First-principles data

Formula; Space group; Method; Result
LiHgBO3; P-6; HSE06; calculated min. direct gap 2.87 eV
strontium vanadium oxide (Sr10V6O25); P-6; HSE06; "calculated min. direct gap 3.55 eV; calculated SOC-corrected band gap 3.55 eV"